NaAlS2 [C2/c] by r2SCAN+rVV10 (remark: without LO-TO splitting) -> maximum zone-center phonon frequency (no LO-TO splitting) 526 cm^-1
AgLa2O6Pa [P6_3/mmc], temperature: 300 by Boltzmann equation in PET-MAD, on a structure that the potential relaxed and DFT didn't -> direction-averaged lattice thermal conductivity at room temperature from the phonon BTE with a machine-learning interatomic potential 7.10 W/mK, κph at room temperature along the most thermally conductive direction, from the BTE using a machine learning potential (MLP) 10.93 W/mK, lowest directional lattice thermal conductivity at room temperature from the Boltzmann transport equation with a machine-learning interatomic potential 5.18 W/mK, anisotropy factor κ_lat(max)/κ_lat(min) at room temperature from the BTE with MLIP force constants 2.11, orientation-averaged phonon thermal conductivity at room temperature excluding phonon-isotope scattering (BTE with MLIP force constants) 7.17 W/mK, average phonon linewidth as a percentage of frequency at room temperature from a BTE calculation with a machine learning potential (MLP) 2.6 %
LiCdInS2 [P3m1] by DFT-r2SCAN -> electron effective mass 0.21 m₀
CTaTi [Cmmm] by DFT-PBE -> formation energy from the elements -0.61 eV per atom
Au4Ca3P4 [P-3m1] by r2SCAN+rVV10 -> optical transmission window width above the lowest-energy plasmon 0.00 eV, bandwidth of hyperbolic dispersion 0.38 eV, chroma in the L*a*b* color space 13, color coordinate L* 72, a* -12, colour coordinate b* 5
BiNbO4 [Pnna] by DFT-r2SCAN -> ρ 7.24 g/cm³, energy above the convex hull of competing phases -38 meV/atom, cohesive energy Ec 5.65 eV per atom [lab value: BiNbO4 (phase not stated): density 7.297 g/cm³ (from XRD lattice parameters)]
Be3Ni4Si [Im-3m] by DFT-r2SCAN -> magnetic moment 0.00 μ_B/atom
BiF6Kr2Sc [Fm-3m], gap: HSE06, wavelength: 193, thickness: 500 by an independent-particle absorption spectrum (r2SCAN, shifted to HSE06's gap) -> calculated optical absorption edge minus bandgap 0.00 eV, polarization anisotropy of the absorption onset 0.00 eV, linear absorption coefficient at a wavelength of 193 nm 0.00 per μm, theoretical maximum solar cell efficiency for a film 500 nm thick 0.0 %, RI at 193 nm 2.02, birefringence (λ = 193 nm) 0.000
NaPSr [P-62m] by r2SCAN+rVV10 -> pressure derivative of the average refractive index (dn/dP) -3.35 10⁻³ per GPa, maximum stress-optic coefficient 9.62 per TPa, largest longitudinal-mode acousto-optic figure of merit 2.27 10⁻¹⁵ s³/kg, Brillouin figure (n⁷p²/ρv)_max 16.0 10⁻⁹ m² s/kg
CaCdIP [P6_3mc] by DFT-r2SCAN -> magnetic moment 0.00 μ_B/atom
Zr3Re3SiP2 [P-62m] by DFT-PBEsol -> room-temperature resistivity 48.7 μΩ cm
BaAlH5 [Pna21] by r2SCAN+rVV10 -> pressure derivative of the average refractive index (dn/dP) 14.74 10⁻³ per GPa, maximum stress-optic coefficient 6.42 per TPa, largest longitudinal-mode acousto-optic figure of merit 7.60 10⁻¹⁵ s³/kg, Brillouin figure (n⁷p²/ρv)_max 293.6 10⁻⁹ m² s/kg
ClFHTl [Ima2] by DFT-r2SCAN -> ρ 5.15 g/cm³, energy above the convex hull of competing phases 17 meV/atom, cohesive energy Ec 3.04 eV per atom
C4O4Pb [C2/m] by DFT-r2SCAN -> ρ 3.96 g/cm³, energy above the convex hull of competing phases 393 meV/atom, cohesive energy Ec 5.62 eV per atom
B2 LuPd by DFT-PBEsol -> mean linear thermal expansion coefficient at room temperature (full QHA, PBEsol) 13.8 ppm/K, PBEsol thermal expansion mode cancellation ratio −α_neg/α_pos at room temperature 0.0 %
InMg2 [I4_1/amd] by DFT-PBEsol -> volume per atom 22.2 A^3/atom
Hg2LuY [Fm-3m] by PBEsol with the coupling to phonons -> γ 10.30 mJ/(mol K²)
Ba6ClF2N3 [P-3m1] by G0W0@r2SCAN (with r2SCAN's spin-orbit coupling added) -> calculated G0W0+SOC direct band gap 2.11 eV, calculated ΔEg (direct minus fundamental, SOC-corrected G0W0) 0.00 eV
AuGeLu [P6_3mc] by DFT-PBEsol -> magnetic moment 0.00 μ_B/atom
Ag2BiMg4Pd [P4/mmm] by DFT-r2SCAN -> formation energy from the elements -0.30 eV per atom
LaNiP [P-6m2] by r2SCAN+rVV10 -> volume per atom 19.0 A^3/atom
CuLa6Zn [P4/mmm] by DFT-PBEsol -> volume per atom 28.8 A^3/atom
Cl3Zr [P6_3/mcm] by DFT-PBE -> ρ 2.40 g/cm³, cohesive energy Ec 4.44 eV per atom [lab value: Cl3Zr (phase not stated): density 3 g/cm³ (291 K)]
GeNa [C2/c] by DFT-HSE06 -> calculated smallest valence-to-conduction band separation at the same k-point 1.26 eV